Computed values

When Hg3SSe2 in Cmc21 is calculated with DFT-PBEsol (remark: doubtful), the mean lattice thermal conductivity at 300 K is 0.757 W/(m K) and the mean lattice thermal conductivity at 300 K with a single isotope of each element is 0.759 W/(m K). We ran optPBE-vdW on herzenbergite (SnS) (+2% uniaxial strain along [001]) and found that its energy relative to the unstrained cell is 0.478 meV/atom and its uniaxial stress, positive in tension is 0.299 GPa.